First-principles data

optB88-vdW//r2SCAN+rVV10 run on bare molybdenum(110), MoO2Cl2 adsorbed on a full inhibitor layer of phenylphosphonic acid (bound by PhPO3H2 → PC6H6O3* + ½ H2; 2.0 per nm²), supercell area of 1.54 nm² (remark: not checked against measurements) finished: molecular adsorption energy (negative if bound) = -2.31 eV
optB88-vdW//r2SCAN+rVV10 run on bare ruthenium(0001), tricarbonyl(trimethylenemethane)ruthenium adsorbed on a full inhibitor layer of diethyl sulfide (bound by Et2S → C2H5S* + C2H5*; 2.5 per nm²), less one molecule per cell,, supercell area of 1.57 nm² (remark: not checked against measurements; the inhibitors move aside, over an unknown barrier) finished: molecular adsorption energy (negative if bound) = -3.30 eV